Simulation summary

rVV10 run on CN2OS2 (P212121), at 1 GPa finished: frequency of the lowest Γ-point optical mode (negative values denote imaginary frequencies) = 55.27 cm^-1